First-principles data

Calculations on Mn3MoO6 (R-3, rhombohedral) with TASK yield a magnetization M of 1.5 μ_B/atom.

With r²SCAN, we obtain for BaLa2O2 (I4/mmm, tetragonal) (+2% (110) biaxial strain) a computed energy gap of 0.0 eV.

With BLYP, we obtain for Cd3HgZn6S10 (Pm, monoclinic) a computed smallest valence-to-conduction band gap at the same k-point of 1.253 eV.

With r²SCAN, we obtain for Sc2CoRh3Sn2 (Fmmm, orthorhombic) (uniaxial strain ε = +1.5% along [100]) a largest Rh–ligand distance in the first coordination shell of 3.018 Å and a mean strain normal to the load axis of -0.541 %.

With AM05, we obtain for BiVF6 (R-3, rhombohedral) a computed energy gap of 0.0 eV.

With r²SCAN, we obtain for TaFePt2 (I4/mmm) (spins up-up-down) a spin polarisation in the vicinity of the Fermi level of -20.14 % and a largest atomic spin magnetic moment of 2.820 Bohr magnetons.

With LDA, we obtain for Cu9Cd2Ge (P4/mmm, tetragonal) a mean density of states in a window of roughly ±0.4 eV centred on EF of 0.275 states/eV per atom.

With HLE17, we obtain for FeCuBi2O6 (R3) (remark: not the ground state) a computed energy gap of 0.0 eV.

With r²SCAN, we obtain for Au2Cu (Cmcm, orthorhombic) (remark: doubtful: two programs disagree under PBEsol) a length of lattice vector b of 12.36 Å, a unit-cell edge length c of 4.168 Å and a largest Au–ligand distance in the first coordination shell of 3.026 Å.

Calculations on Y4HfN5 (I4/m) with HSE yield a mean density of states in a window of roughly ±0.2 eV centred on EF of 0.118 states/eV per atom.

With r²SCAN, we obtain for Ti2CuAl2 (I4mm, tetragonal) (+1% (001) biaxial strain) an atomic volume of 15 Å³/atom.

With PET-OMat-S (machine-learned potential), we obtain for Y3Co2Zn4 (P-6) a wavenumber of the lowest-lying optical phonon at the Brillouin zone centre (negative if imaginary) of 87.81 cm-1.

Calculations on CCl3F3Sn (C2/m) with HSE06+D3 yield an average distance from the Sn site to its 4 nearest neighbors of 2.272 Å.

Calculations on CrHf2Pd (Fm-3m, cubic) with PET-OMat-S (machine-learned potential) yield a formation energy per atom of -0.2 eV/atom.

With WC, we obtain for Y2ScBiS6 (C2/m) a CBM effective mass of 0.35 m_e.

Calculations on ZnInPSe (R3m, rhombohedral) with r²SCAN yield a bulk elastic modulus of 66 GPa.

Calculations on C8H9NTe (P-1, triclinic) with rVV10 yield a wavenumber of the lowest-lying optical phonon at the Brillouin zone centre (negative if imaginary) of 41.43 cm-1.

Calculations on Pb2Hg3Te5 (I-4m2, tetragonal) with PET-OMat-S+D3(BJ) (machine-learned potential) (remark: without LO-TO splitting) yield a highest optical phonon frequency at Γ of 126 cm-1.

With PET-OMAD-S (machine-learned potential), we obtain for La3RuPb (Pm-3m, cubic) a formation energy per atom of -0.4 eV/atom.

Calculations on Rb2Al2As2O (C2/m, monoclinic) with GGA-PBEsol yield a VRH shear modulus G of 23.28 GPa, a VRH Young's modulus of 56.91 GPa, an optical transition energy (median) of 4.641 eV, a ν_VRH of 0.222 and a polycrystalline longitudinal elastic wave velocity vl of 4.085 km s⁻¹.

With LDA, we obtain for Nb4V2Mo3 (P-3m1) a mean density of states in a window of roughly ±0.2 eV centred on EF of 1.032 states/eV per atom.

With GGA-PBEsol, we obtain for Hf4MoSi3 (I4/mcm, tetragonal) (-0.8% (110) biaxial strain) a mean density of states in a window of roughly ±0.4 eV centred on EF of 0.545 states/eV per atom, an E(ε) − E(0) of 2.544 meV atom⁻¹ and a mean in-plane stress σ∥ (positive = tensile) of -3.025 GPa.

Calculations on orthorhombic PdSi (P = 3 GPa) with PET-MAD-S 1.6 (machine-learned potential) yield a VRH shear modulus G of 66.43 GPa, a VRH Young's modulus of 175.2 GPa, a ν_VRH of 0.319, a polycrystalline longitudinal elastic wave velocity vl of 5.679 km s⁻¹, a transverse acoustic velocity vT in polycrystalline form of 2.930 km s⁻¹ and a Debye temperature (elastic) of 401.2 K.

Calculations on Ga4Al3PAs6 (R3m, rhombohedral) with r²SCAN yield a crystal density of 4.442 g cm⁻³, a mean nearest-neighbor separation of 2.434 Å, a unit-cell parameter a of 3.989 Å, a unit-cell edge length c of 68.39 Å and an average distance from the Ga site to its 4 nearest neighbors of 2.445 Å.

Calculations on Heusler TiRu2Al with r²SCAN yield a mean density of states in a window of roughly ±0.2 eV centred on EF of 0.884 states/eV per atom, a ⟨vF⟩ of 3.450 10⁵ m/s, a VRH shear modulus G of 100.9 GPa, a VRH Young's modulus of 263.5 GPa, an elastic modulus C11 of 364.4 GPa and an elastic modulus C12 of 156.8 GPa.

With r2SCAN+D3(BJ), we obtain for SnTeSe4 (C2/m, monoclinic) an average distance from the Sn site to its 6 nearest neighbors of 2.727 Å.

Calculations on Sc2BiSbS6 (Cm) with rVV10 yield a computed smallest valence-to-conduction band gap at the same k-point of 1.219 eV.

Calculations on CaO4 (C2/c, monoclinic) with SevenNet-l3i5 (machine-learned potential) (remark: doubtful: it relaxed to a cell whose proportions differ from the given one's by over 8%) yield a VRH shear modulus G of 14.88 GPa, a VRH Young's modulus of 42.05 GPa, a ν_VRH of 0.413, a polycrystalline longitudinal elastic wave velocity vl of 5.770 km s⁻¹, a transverse acoustic velocity vT in polycrystalline form of 2.219 km s⁻¹ and a Debye temperature (elastic) of 332.5 K.

Calculations on chalcopyrite ZnSiP2 (-1.6% (110) biaxial strain) with evGW0@r2SCAN yield a computed energy gap of 1.9 eV. In experiments on unstrained ZnSiP2 (I-42d), the band gap is 2.2 eV (approximate value).

With rMGGAC, we obtain for Co7Pt (Fm-3m, cubic) (+3% (001) biaxial strain) (remark: doubtful: the cells may be in different spin or electronic states, so their differences needn't come from the stated change) a mean density of states in a window of roughly ±0.2 eV centred on EF of 0.522 states/eV per atom, a spin polarisation in the vicinity of the Fermi level of -51.48 % and a largest atomic spin magnetic moment of 2.029 Bohr magnetons.

With r²SCAN, we obtain for Co2Ge (Pnma, orthorhombic) (uniaxial strain ε = +1.6% along [010]) a magnetization M of 0.5 μ_B/atom.

With GGA-PBEsol, we obtain for YSc2AlN4 (C2/m, monoclinic) an atomic volume of 11 Å³/atom.